Calculated properties

formula & symmetry & method & result \\
\hline
CsFeO$_{4}$ & Pnma & r²SCAN+U & electron DOS effective mass 9.8 m₀; N$_{c}$ at 300 K 7.7e+20 cm⁻³; CB1–CB2 separation within the CBM spin channel 0.00 eV; energy separation to the opposite-spin conduction band minimum 0.75 eV; hole effective mass m$_{h}$* 15 m₀; density of states effective mass of holes 13 m₀ \\
ZrNb$_{2}$N & P4/nmm & r2SCAN & magnitude of C$_{Q}$(N) 0.906 MHz; highest NQR transition frequency for N 0.679 MHz \\
MgNiSiO$_{4}$ olivine & - & r²SCAN+U shifted to the HSE06 gap & refractive index n along [100] at λ = 589 nm 1.71; refractive index for 589 nm light polarised parallel to the b-axis 1.74; refractive index n$_{c}$ at 589 nm 1.77 \\
RbNaPaS$_{3}$ & P2$_{1}$/m & r²SCAN+rVV10 shifted to the HSE06 gap & principal refractive index at 589 nm (axis inclined 23° to c) 2.06; n (λ = 589 nm, E at 26° to a) 2.28; refractive index for 589 nm light polarised parallel to the b-axis 2.36 \\
NaCa$_{2}$GaCl$_{6}$ & R3 & r²SCAN+rVV10 & cell volume per atom 27 Å³ per atom \\
NiAs-type CrTe & P63/mmc & r2SCAN & Fermi-level DOS projected onto Cr 3d orbitals (per eV per Cr atom) 0.39; Fermi-level DOS projected onto Te 5s orbitals (per eV per Te atom) 0.038; Fermi-level DOS projected onto Te 5p orbitals (per eV per Te atom) 0.27 \\
KNaPuBr$_{6}$ & P$\bar{3}$1c & r²SCAN+U & K 3p PDOS per atom integrated over occupied states 6.0; VBM-referenced center of mass of the occupied K 3p partial DOS -11.86 eV; Pu 6d PDOS per atom integrated over occupied states 2.3; Pu 5f PDOS per atom integrated over occupied states 4.9; VBM-referenced center of mass of the occupied Pu 5f partial DOS -1.70 eV; Br 4p PDOS per atom integrated over occupied states 5.4 \\
AgAu$_{2}$SnTe$_{4}$ & I$\bar{4}$2m & r²SCAN+rVV10 & average atomic basin volume of silver from Bader analysis 24.8 Å^3; average atomic basin volume of gold from Bader analysis 28.9 Å^3; average atomic basin volume of tin from Bader analysis 27.2 Å^3; average atomic basin volume of tellurium from Bader analysis 35.6 Å^3 \\